linear response in r2SCAN predicts that LaAl (space group Cmcm) has a λ of 0.25.
linear response in r2SCAN gives Rh3Zn4 (space group R-3) a λ of 0.17.
linear response in r2SCAN gives Tb3ReB7 (space group Cmcm) a λ of 0.53.
linear response in r2SCAN predicts that La2Zn3Al6 (space group P-62m) has a λ of 0.28.